Simulation summary

## Mg2AgInTe4 (space group I-42m, No. 121), indium-site lead, 1 of 5 replaced
HLE17 results
net spin moment of the cell: 0.986 μB
largest spin moment on one atom: 0.123 μB

## beta-yttrium pyrosilicate, silicon-site rhenium, 1 of 6 replaced
HSE results
lattice constant a: 6.816 Å
lattice constant b: 9.080 Å
lattice constant c: 4.836 Å
mean distance from the doped site to its 4 nearest neighbours: 1.897 Å
change in volume per atom: 2.415 %

## ordered AlSb0.375P0.625 (space group C2, No. 5)
HSE results
energy of formation: -0.42 eV per atom

## LaScPd2Ga2, thin (10-10)-oriented layer, ≈12 Å thick, Ga → In substitution at the outermost Ga sites
optPBE-vdW results
work function: 4.47 eV

## (110) MgAu5Cu4 surface (space group P4/mmm, No. 123), 9.0 Å thick layer
GGA-PBEsol results
surface energy: 1.14 J/m²

## U3As4 (space group I-43d, No. 220), arsenic-site antimony, 1 of 16 replaced
GGA-PBEsol results
lattice constant a: 8.403 Å
mean distance from the doped site to its 9 nearest neighbours: 3.047 Å
change in volume per atom: 1.351 %

## (110) Cs3BAs2 surface (space group C2/c, No. 15), 6.7 Å thick layer
GGA-PBEsol results
electron affinity: 1.31 eV

## BaAg3Sn (space group I4mm, No. 107), silver-site cadmium (5-fold site), 1 of 15 replaced
rev-vdW-DF2 results
remark: doubtful: the average over energy may be far from the value at the Fermi level itself, and can even change the other way
density of states within about 0.4 eV of the Fermi level: 0.435 states/eV per atom

## Li2HfCl6, S substituting for Cl in a sheet, 1 in 24
HSE12s results
ionization potential: 7.94 eV

## Na2MnSiSe4 (space group P-4, No. 81), neutral antisite silicon on the manganese sublattice (site 2 of 2), 32-atom supercell, elemental reference states
SCAN results
remark: doubtful: it includes the strain energy of another functional's geometry
defect formation energy: 3.05 eV

## Sn2Ge5Se5Te2 (space group Imm2, No. 44)
SCAN+rVV10 results
calculated band gap: 0.00 eV

## (10-10) CaMgPt2Al2 surface (space group P-3m1, No. 164), 11.4 Å thick layer
GGA-PBEsol results
calculated band gap: 0.00 eV